First-principles data

ZnAlSnSb$_3$ (space group P3m1, trigonal) was studied in r2SCAN+rVV10, where its ΔH$_f$ equals -0.1 eV/atom.
Within r2SCAN+rVV10, BeGaSiP$_3$ (space group P1, triclinic) is found to have a ΔH$_f$ of -0.5 eV/atom.
NiIr5 (space group Pmmn) was studied in r2SCAN, where its ΔH$_f$ equals 0.0 eV/atom.
Within r2SCAN+rVV10, ScTi$_3$Sb$_4$ (space group R3, rhombohedral) is found to have a ΔH$_f$ of -0.6 eV/atom.
Mn$_2$ZrO$_6$ (space group P4$_2$/mnm, tetragonal) was studied in r2SCAN, where its ΔH$_f$ equals -2.5 eV/atom.
Rb$_2$(NH$_2$)Cl (space group Cmcm, orthorhombic) was studied in r2SCAN+rVV10, where its ΔH$_f$ equals -1.1 eV/atom.
Within r2SCAN, ZnInHfN$_3$ (space group Pca2$_1$, orthorhombic) is found to have a ΔH$_f$ of -0.8 eV/atom.
Within r2SCAN, Sr2Ca2Fe6Ru2GeSi7 (space group P4mm) is found to have a ΔH$_f$ of -0.4 eV/atom.
ZnTaN$_2$ (space group R-3m, rhombohedral) was studied in r2SCAN, where its ΔH$_f$ equals -0.8 eV/atom.
Within r2SCAN+U, Ge$_3$MoO$_6$ (space group Ia-3, cubic) is found to have a ΔH$_f$ of -1.6 eV/atom.
Within r2SCAN+rVV10, Nb$_2$Ni$_3$P$_4$ (space group P2$_1$/m, monoclinic) is found to have a ΔH$_f$ of -0.8 eV/atom.
Zr$_5$Al$_3$C$_2$ (space group C2/c, monoclinic) (spin polarization neglected) was studied in r2SCAN, where its ΔH$_f$ equals -0.7 eV/atom.
WN$_2$ (space group Fd-3m, cubic) (spin polarization neglected) was studied in r2SCAN, where its ΔH$_f$ equals -0.3 eV/atom.
Within r2SCAN+rVV10, Cu$_2$Mo$_2$S$_5$ (space group P-1, triclinic) is found to have a ΔH$_f$ of -0.7 eV/atom.
Fe$_9$Sn (space group R-3m, rhombohedral) was studied in r2SCAN, where its ΔH$_f$ equals 0.2 eV/atom.
TaMnFe3Ge (space group P63mc) was studied in r2SCAN+rVV10, where its ΔH$_f$ equals -0.2 eV/atom.
Within r2SCAN, Zr$_2$VSi (space group Pbcm, orthorhombic) is found to have a ΔH$_f$ of -0.6 eV/atom.
Within r2SCAN, Ti$_2$O$_3$ (space group Im-3m, cubic) is found to have a ΔH$_f$ of -3.1 eV/atom. In experiments on Ti2O3 (R-3c), the formation enthalpy is -3.1 eV/atom (298 K).
NiCoTe$_3$ (space group P2/m, monoclinic) was studied in r2SCAN+rVV10, where its ΔH$_f$ equals -0.2 eV/atom.
γ-In$_2$Se$_3$ (space group P6$_1$, hexagonal) was studied in r2SCANh, where its ΔH$_f$ equals -0.7 eV/atom. In experiments on In2Se3 (hexagonal), the formation enthalpy is -343 kJ/mol.
Within r2SCAN+rVV10, Cu$_2$Hg$_2$O$_5$ (space group P-1, triclinic) is found to have a ΔH$_f$ of -0.5 eV/atom.
Al$_6$TeO$_{12}$ (space group R-3, rhombohedral) was studied in HSE06, where its ΔH$_f$ equals -2.7 eV/atom.
Ra2Sn (space group Pnma) was studied in r2SCAN, where its ΔH$_f$ equals -0.6 eV/atom.
Within r2SCAN, InTi$_4$N$_5$ (space group R-3m, rhombohedral) is found to have a ΔH$_f$ of -1.5 eV/atom.
CaAuGaO$_4$ (space group P2$_1$/c, monoclinic) was studied in r2SCAN, where its ΔH$_f$ equals -1.8 eV/atom.
WCuSi (space group C2/m) was studied in r2SCAN, where its ΔH$_f$ equals -0.1 eV/atom.
Within r2SCAN, calcium ferrite-type CaAl$_2$O$_4$ is found to have a ΔH$_f$ of -3.3 eV/atom. Measurements on CaAl2O4 (P21/c) find a formation enthalpy of -2327 kJ/mol (298 K).
Within r2SCAN, PtO(OH)$_2$ (space group P2$_1$2$_1$2$_1$, orthorhombic) is found to have a ΔH$_f$ of -0.7 eV/atom.
CoSiO$_4$ (space group I-4, tetragonal) was studied in r2SCAN, where its ΔH$_f$ equals -1.8 eV/atom.
BiAuTeSe (space group Cm, monoclinic) was studied in r2SCAN+rVV10, where its ΔH$_f$ equals -0.1 eV/atom.
Pd$_5$Te$_3$ (space group P2$_1$, monoclinic) was studied in r2SCAN+rVV10, where its ΔH$_f$ equals -0.4 eV/atom.
Within r2SCAN, Mn$_2$Nb$_8$O$_7$ (space group I4/mmm, tetragonal) is found to have a ΔH$_f$ of -1.8 eV/atom.